Computed values

At the HSE06 on r2SCAN geometries level, an O atom (bonded to 2 In and 1 Ga at 1.80 to 2.12 Å) in a-InGaZnO4 (defect-free, quenched sample 3) (remark: such values missed their lab check; a learned potential made the glass) shows a C_Q(¹⁷O) of 6.49 MHz.
At the ωB97M-V//r2SCAN+rVV10 level, the reaction B-O-H* + Hf(NMe2)4 → B-O-Hf(NMe2)3* + HNMe2 (next cycle's ligand exchange; following O-H* + BCl3 → O-BCl2* + HCl and then O-BCl2* + H2O → O-BCl(OH)* + HCl and then O-BCl(OH)* + H2O → O-B(OH)2* + HCl; the grafted B is bonded to one O of the surface) on alpha-cristobalite SiO2 (101) surface, single silanol coverage 4.9 /nm² (1.63 nm² cell) (remark: not checked against measurements) shows an adsorption energy of the reactant before it reacts (negative values mean binding) of -2.05 eV, an energy change on going from the separated reactants to the separated products of -1.21 eV, an E(separated products, best site found) − E(separated reactants) of -1.49 eV, an E(adsorbed products) − E(separated reactants), before desorption of -2.81 eV and an E_des of the gaseous product of 1.61 eV.